Computed values

ωB97X-D3(BJ) predicts that the gas-phase protonolysis TS for AlF3 + H2O2 → Al(OOH)F2 + HF (on the S = 0 spin surface) has a magnitude of the imaginary vibrational frequency of 105 cm^-1 and a Hirshfeld partial charge summed over the first reactant's atoms of -0.02 e.
ωB97X-D3(BJ) gives the transition state for formation of MoO(SiH3)Cl2 and HCl from MoOCl3 and SiH4 by homogeneous vapor-phase silylation (on the doublet potential energy surface) a magnitude of the imaginary vibrational frequency of 603 cm^-1, a d(Mo–H) of the additional bond between the reactants of 2.02 angstrom, a Mo–H Mayer BO (additional inter-reactant bond) of 0.18, a Hirshfeld partial charge summed over the first reactant's atoms of -0.06 e and a total spin population on the atoms of the first reactant of 0.98.
ωB97X-D3(BJ) gives the transition state of the gas-phase ligand exchange Si(CH3)3(N(CH3)2) + AlCl3 → SiCl(CH3)3 + Al(N(CH3)2)Cl2 (on the S = 0 spin surface) a magnitude of the imaginary vibrational frequency of 144 cm^-1 and a Hirshfeld partial charge summed over the first reactant's atoms of 0.08 e.
ωB97X-D3(BJ) predicts that the transition state of the gas-phase reaction HN(CH3)2 + SiH(OSiH3)3 → H2 + Si(OSiH3)3(N(CH3)2) (singlet path; second reactant: a molecular model of a hydride; surface modeled: silica) has a magnitude of the imaginary vibrational frequency of 799 cm^-1 and a Hirshfeld partial charge summed over the first reactant's atoms of 0.31 e.
ωB97X-D3(BJ) gives the gas-phase W(CO)5 + HCl → WHCl(CO)5 oxidative addition transition state (on the S = 0 spin surface) a magnitude of the imaginary vibrational frequency of 864 cm^-1 and a Hirshfeld partial charge summed over the first reactant's atoms of 0.10 e.
ωB97X-D3(BJ) predicts that the transition state of the gas-phase abstraction Rh(acac)3 + H → Rh(CH3C(O)CHC(CH2)O)(acac)2 + H2 (doublet path; acac: acetylacetonate) has a magnitude of the imaginary vibrational frequency of 1483 cm^-1, a Hirshfeld partial charge summed over the first reactant's atoms of 0.01 e and a total spin population on the atoms of the first reactant of 0.55.
ωB97X-D3(BJ) predicts that the transition state of the gas-phase ligand exchange GeCl4 + SiH3N(CH3)2 → GeCl3N(CH3)2 + SiH3Cl (singlet path) has a magnitude of the imaginary vibrational frequency of 215 cm^-1 and a Hirshfeld partial charge summed over the first reactant's atoms of -0.13 e.
ωB97X-D3(BJ) predicts that the transition state of the gas-phase oxidative addition Ir(C2H4)(acac) + H2O → IrH(C2H4)(acac)(OH) (singlet path; acac: acetylacetonate) has a magnitude of the imaginary vibrational frequency of 1112 cm^-1 and a Hirshfeld partial charge summed over the first reactant's atoms of 0.07 e.
ωB97X-D3(BJ) gives the transition state of the gas-phase oxidative addition RhCp + CH3OH → RhH(CH3O)Cp (triplet path) a magnitude of the imaginary vibrational frequency of 1182 cm^-1, a Hirshfeld partial charge summed over the first reactant's atoms of 0.14 e and a total spin population on the atoms of the first reactant of 1.72.
ωB97X-D3(BJ) predicts that the transition state for SiCl(CH3)3 + Si(NH2)(OSiH3)3 → Si(CH3)3(NH2) + SiCl(OSiH3)3 in the gas phase (singlet path, step 1 of 2; second reactant: a molecular model of an amino group on oxide; surface modeled: silicon oxynitride) has a magnitude of the imaginary vibrational frequency of 90 cm^-1 and a Hirshfeld partial charge summed over the first reactant's atoms of -0.15 e.
ωB97X-D3(BJ) predicts that the transition state of the gas-phase reaction MoOF4 + SiH3NHSiH3 → Mo(N(SiH3)2)(OH)F4 (singlet path; second reactant: a molecular model of an imide bridge; surface modeled: silicon nitride) has a magnitude of the imaginary vibrational frequency of 1129 cm^-1 and a Hirshfeld partial charge summed over the first reactant's atoms of 0.05 e.
ωB97X-D3(BJ) predicts that the transition state of the gas-phase abstraction Ru(CH2CHCHCH2)(PhEt) + H → Ru(cyclo[C(CH2CH2)CHCHCHCHCH])(CH2CHCHCH2) + H2 (doublet path; PhEt: ethylbenzene) has a magnitude of the imaginary vibrational frequency of 1359 cm^-1, a Hirshfeld partial charge summed over the first reactant's atoms of 0.03 e and a total spin population on the atoms of the first reactant of 0.61.
ωB97X-D3(BJ) gives the saddle point for gas-phase formation of SiHCl2SiCl3 from SiHCl3 and SiCl2 by insertion (on the S = 0 spin surface) a magnitude of the imaginary vibrational frequency of 228 cm^-1 and a Hirshfeld partial charge summed over the first reactant's atoms of -0.03 e.
ωB97X-D3(BJ) gives the transition state of the gas-phase silylation Rh(EtCp)(chd) + SiH4 → Rh(SiH3)(chd) + EtCpH (singlet path, step 1 of 2; EtCpH: 1-ethylcyclopentadiene, chd: 1,3-cyclohexadiene) a magnitude of the imaginary vibrational frequency of 248 cm^-1, a d(Rh–H) of the additional bond between the reactants of 1.72 angstrom, a Rh–H Mayer BO (additional inter-reactant bond) of 0.32 and a Hirshfeld partial charge summed over the first reactant's atoms of 0.00 e.
ωB97X-D3(BJ) predicts that the transition state for WCl5 + HOSiH2OSiH2OH → W(OSiH2OSiH2OH)Cl4 + HCl in the gas phase (doublet path; second reactant: a molecular model of a pair of neighbouring silanols; surface modeled: silica) has a magnitude of the imaginary vibrational frequency of 1009 cm^-1, a Hirshfeld partial charge summed over the first reactant's atoms of 0.01 e and a total spin population on the atoms of the first reactant of 0.99.
ωB97X-D3(BJ) gives the transition state of the gas-phase abstraction Ru(EtCp)(dmpd) + H → Ru(CH3C(CH2)CHC(CH2)CH2)(EtCp) + H2 (doublet path; dmpd: 2,4-dimethylpentadienyl) a magnitude of the imaginary vibrational frequency of 1490 cm^-1, a Hirshfeld partial charge summed over the first reactant's atoms of 0.04 e and a total spin population on the atoms of the first reactant of 0.55.
ωB97X-D3(BJ) gives the transition state of the gas-phase reaction Hf(CH3CH(CH3)O)4 + SiH3OH → Hf(CH3CH(CH3)O)3(OSiH3) + CH3CH(CH3)OH (singlet path; second reactant: a molecular model of a lone silanol, in its smallest model; surface modeled: silica) a magnitude of the imaginary vibrational frequency of 787 cm^-1 and a Hirshfeld partial charge summed over the first reactant's atoms of 0.08 e.
ωB97X-D3(BJ) predicts that the transition state of the gas-phase reaction RuCp2 + Si(NH2)4 → Ru(NHSi(NH2)3)Cp + CpH (singlet path; second reactant: a molecular model of an amino group; surface modeled: silicon nitride) (remark: another of the model's groups binds in the highest saddle, which may lie too low) has a magnitude of the imaginary vibrational frequency of 1314 cm^-1, a d(Ru–N) of the additional bond between the reactants of 2.18 angstrom, a Ru–N Mayer BO (additional inter-reactant bond) of 0.42 and a Hirshfeld partial charge summed over the first reactant's atoms of -0.02 e.
ωB97X-D3(BJ) predicts that the transition state of the gas-phase abstraction ScCl3 + CH3 → ScCl2 + CH3Cl (doublet path) has a magnitude of the imaginary vibrational frequency of 618 cm^-1, a d(Sc–C) of the additional bond between the reactants of 3.85 angstrom, a Sc–C Mayer BO (additional inter-reactant bond) of 0.20, a Hirshfeld partial charge summed over the first reactant's atoms of -0.09 e and a total spin population on the atoms of the first reactant of 0.57.
ωB97X-D3(BJ) gives the transition state of the gas-phase abstraction Pt(MeCp)(CH3)3 + CH3 → Pt(cyclo[C(CH2)CHCHCHCH])(CH3)3 + CH4 (on the doublet potential energy surface) a magnitude of the imaginary vibrational frequency of 1732 cm^-1, a Hirshfeld partial charge summed over the first reactant's atoms of 0.01 e and a total spin population on the atoms of the first reactant of 0.46.
ωB97X-D3(BJ) predicts that the transition state of the gas-phase ligand exchange Pt(acac)2 + Si2H6 → PtH(acac) + CH3C(O)CHC(CH3)OSiH2SiH3 (singlet path, step 1 of 2; acac: acetylacetonate) has a magnitude of the imaginary vibrational frequency of 258 cm^-1, a d(Pt–Si) of the additional bond between the reactants of 2.68 angstrom, a Pt–Si Mayer BO (additional inter-reactant bond) of 0.25 and a Hirshfeld partial charge summed over the first reactant's atoms of 0.10 e.
ωB97X-D3(BJ) predicts that the transition state of the gas-phase ligand exchange Ti(N(CH3)2)4 + Al(CH3)3 → Ti(N(CH3)2)3(CH3) + Al(N(CH3)2)(CH3)2 (on the S = 0 spin surface) has a magnitude of the imaginary vibrational frequency of 91 cm^-1 and a Hirshfeld partial charge summed over the first reactant's atoms of 0.07 e.
ωB97X-D3(BJ) predicts that the transition state of the gas-phase reaction SiCl3(CH2CH2CH3) + B(OH)(OSiH3)2 → SiCl2(CH2CH2CH3)(OB(OSiH3)2) + HCl (singlet path; second reactant: a molecular model of boron's hydroxyl; surface modeled: silica) has a magnitude of the imaginary vibrational frequency of 170 cm^-1 and a Hirshfeld partial charge summed over the first reactant's atoms of -0.16 e.
ωB97X-D3(BJ) gives the transition state of the gas-phase oxidative addition Ru(C2H5)Cp(CO) + CH3CH2I → Ru(C2H5)2CpI(CO) (on the S = 0 spin surface) a magnitude of the imaginary vibrational frequency of 426 cm^-1 and a Hirshfeld partial charge summed over the first reactant's atoms of -0.05 e.